Calculations on cobalt interstitial in amorphous Ta3N5 (charge +2, mean over cells' lowest sites) with r²SCAN (remark: this method missed its lab check; a learned potential made the glass) yield a separation of the cobalt atom from its closest neighbor of 2.01 angstrom. Calculations on an extra Co atom in amorphous AlN (charge +3, mean over cells' lowest sites) with r²SCAN (remark: this method missed its lab check; a learned potential made the glass; an electronic state is unsure; charge or spin leaves the guest in some cells) yield a separation of the cobalt atom from its closest neighbor of 1.85 angstrom.